Simulation summary

## TaWMo2 (space group Immm), (010) surface, 6.7 Å film
r2SCAN+SOC results
surface formation energy: 3.2 J m-2

## fluorite-type AuIn₂, substitutional magnesium impurity at the gold site, 1 out of 8
PET-OMAD-S (machine-learned potential) results
substitution energy: 1.1 eV

## Cd3ZnS3Se (space group Cm), (010) surface, 4.1 Å film
HISS results
calculated bandgap energy: 3.8 eV

## Y3Ir7B2 (space group C2/m), neutral Ir vacancy (6-fold site), 36-atom cell, from the pure elements
vdW-DF-C09 results
remark: doubtful: it includes the strain energy of another functional's geometry
E_f: 2.8 eV